Computed values

We ran r2SCAN on near-interfacial O_i defect in an a-HfO2/a-InGaZn4O7 stack (1.0 Å from interface 2 in a-InGaZn4O7, bonded to 2 O for q = +2 and to 2 Hf + 1 Zn for q = -2) (remark: one site in one model; one charge is only metastable; the glass itself may hold the carrier; the defect moves or rebonds away from this site; not converged with the cell's size; its depth differs with its charge; the same calculation in HSE06 missed its lab check) and found that its (0/-1) charge transition level above the a-InGaZn4O7 VBM is 1.34 eV. We ran r2SCAN on near-interfacial F_i defect in an a-Al2O3/a-InGaZn4O7 stack (layer: amorphous Al2O3, distance from interface 1: 0.1 Å, bonded atoms: 1 Al + 1 Zn (charge +1), 2 Al (charge -1)) (remark: one site in one model; one charge is only metastable; the glass itself may hold the carrier; includes a wider rearrangement of the stack; the defect moves or rebonds away from this site; not converged with the cell's size; the same calculation in HSE06 missed its lab check) and found that its (0/-1) charge transition level above the a-InGaZn4O7 VBM is 0.08 eV.